## Hg2ZnSeTe2 (010) (Cm), 8.8 Å thick layer
MS1 results
remark: doubtful: it includes the strain energy of another functional's geometry
surface energy: 0.15 J/m²

## Zr4SnC2Se (P-6m2), Se_{C}^×, supercell of 32 atoms
r2SCAN results
mean outward shift of the defect site's first shell of neighbours: 0.212 Å
largest shift of a host atom: 0.219 Å

## RbO4Br (Pnma), V_{O}^× (site 1 of 3), 48 atoms per supercell, pure elements as reference
HSE06 results
defect formation energy: -0.57 eV

## Sc6NiGa2 (P-62m), V_{Sc}^× (14-fold site), supercell of 27 atoms
PBEsol results
remark: doubtful
net spin moment of the cell: 0.000 μB

## MgSc2Hf (R-3m)
HSE06 results
density of states within about 0.2 eV of the Fermi level: 0.886 states/eV per atom
mean Fermi velocity: 2.415 10⁵ m/s

## InGa2Te2Se (Cm), sheet, N = 2 layers
rev-vdW-DF2 results
ionization potential: 5.14 eV

## AuBiTe (001) (P213), 6.9 Å thick layer
HSE12s results
theoretical band gap: 0.55 eV

## ordered Sn0.5Si2.5N4 (Pm), B_{Si} (site 5 of 5), 1 in every 10 substituted
PBEsol results
remark: doubtful: the moment doesn't fit the electron count, so bands are partly filled on this k-mesh
net spin moment of the cell: 0.686 μB
largest spin moment on one atom: 0.137 μB

## Y3SnGe3 (Cmcm)
PBEsol results
density of states within about 0.4 eV of the Fermi level: 0.354 states/eV per atom
energy of mixing from Y3Ge4 and Y3Sn4 in the Cmcm structure: -25.90 meV/atom

## Sc4AsSbBi2 (P2/m)
r2SCAN results
density of states within about 0.4 eV of the Fermi level: 0.195 states/eV per atom

## MgAgSn (F-43m)
LAK results
density of states within about 0.4 eV of the Fermi level: 0.343 states/eV per atom

## ZnAl (P4/nmm), neutral O interstitial, 32-atom cell, Al-rich
PBEsol results
remark: doubtful
defect formation energy: -3.56 eV

## V4AuAsN2 (P-6m2), (11-20) surface, 6.0 Å film
PBEsol results
density of states within about 0.2 eV of the Fermi level: 0.956 states/eV per atom

## ScNiGa5 (P4/mmm), V_{Ni}^×, supercell of 28 atoms
r2SCAN results
density of states within about 0.4 eV of the Fermi level: 0.337 states/eV per atom

## ordered ZnSe0.5Te0.5 (Cm)
PBEsol results
energy of formation: -0.52 eV per atom

## CrPdAs (010) (Pnma), 5.7 Å thick layer
HSE06 results
theoretical band gap: 0.00 eV

## MnCoZn2 (I4/mmm)
PBEsol results
energy of formation: -0.03 eV per atom

## SrCaGe (100) (P4/nmm), 12.2 Å thick layer
HISS results
theoretical smallest direct gap: 0.597 eV

## RbAlS2 (C2/c)
PET-MAD-S 1.6+D3(BJ) (machine-learned potential) results
shear modulus (Hill average): 10.65 GPa
Young's modulus (Hill average): 27.08 GPa
Poisson's ratio (Hill average): 0.271
longitudinal speed of sound in a polycrystal: 3.572 km/s
transverse speed of sound in a polycrystal: 2.002 km/s
elastic Debye temperature: 219.6 K

## MgNi4O8 (R-3m), S substituting for O (3-fold site), 1 in 16
r2SCAN results
remark: not the ground state
substitution energy: 1.22 eV

## SnGeSi4 (P3m1), Ga_{Ge} (next to 1 Ge and 3 Si), 1 in every 6 substituted
PET-OMAD-S (machine-learned potential) results
substitution energy: -0.04 eV

## Rb2TeO2F4 (I4/m)
r²SCAN+D4 results
mean electron mass: 0.87 electron masses

## Ta4Rh, (110) film, ≈10-Å-thick layer, film plane {310} in the underlying cubic frame, outermost Ta exchanged for Ti
HSE06 results
work function: 3.73 eV

## Ag3BiSe4 (I-42m), Hg_{Ag} (site 1 of 2), 1 in every 12 substituted
r2SCAN results
substitution energy: -0.38 eV